Calculated properties

crystal & space group & case & method & remark & result \\
\hline
ZnNi₃La₃(100) slab & Cmcm, #63 & ZnNi3La3-terminated, with ZnNi3La3 beneath & r2SCAN & - & work function 2.8 eV \\
WMoO6 & Amm2 & (010) surface, ending in half a plane of O over WMoO2, from the bulk band edges & r2SCAN & - & ionization energy 8.0 eV \\
InSbO4 & P21/c & O vacancy, site 4e at 0.17 0.17 0.37, in the growth that favours it most & r2SCAN with HSE06 band edges & further charges may be stable & formation energy with Fermi level in mid gap 0.03 eV \\
SiC & - & Ga migration by the interstitial mechanism, 4H, charge +1 & CCSD(T) embedded in RPA+ & this method missed its lab check & migration barrier (within the (0 0 1) plane) 1.79 eV \\
LaAs2P3 & P21/m & P vacancy, site 2e at 0.28 0.25 0.93 & r2SCAN with HSE06 band edges & - & transition level above valence band (0/-1) 0.02 eV; transition level below conduction band (0/-1) 0.07 eV \\
Cd₄Te₃Se & Pmm2, #25 & Te-on-Se antisite defect, in the growth environment that most promotes this defect & r2SCAN+rVV10 with HSE06 band edges & - & formation energy with Fermi level at valence band top (charge 0) -0.06 eV \\
Zr₃C₂N(0001) slab & P3̄m1, #164 & terminated by a half layer of N, with Zr beneath & r2SCAN & - & work function 4.8 eV \\
Ba2CaUO6 & C2/m & F on O's site, site 4i at 0.27 0 0.19, in the growth that favours it most & r2SCAN with HSE06 band edges & - & formation energy with Fermi level in mid gap -0.42 eV \\
Ge₄Se₉ & Pca2₁, #29 & - & r2SCAN+rVV10 & - & exfoliation energy 12.3 meV/Å²; exfoliation energy 59 meV/atom; layer step in vacuum level 0.06 eV; layer thickness between outermost nuclei 3.98 Å; layer spacing in the crystal 6.05 Å \\
Ga₂CaAs₂ & R3̄m, #166 & Ga monovacancy & HSE06 & further charges may be stable & transition level above valence band (0/-1) 0.00 eV; transition level below conduction band (0/-1) 0.40 eV; transition level above valence band (-1/-2) 0.02 eV; transition level below conduction band (-1/-2) 0.37 eV; transition level above valence band (-2/-3) 0.05 eV; transition level below conduction band (-2/-3) 0.34 eV \\
Sc₂CdSe₄(100) slab & Fd3̄m, #227 & terminated by a half layer of Cd, with 2 Se beneath & r2SCAN+rVV10 & - & mean surface energy 0.66 J/m²; filled surface states above valence top 0.20 eV; mean tensile surface stress averaged over directions 0.1 N/m \\
α-PtTi(100) slab & - & PtTi-terminated, with PtTi beneath & r2SCAN & - & work function 4.1 eV \\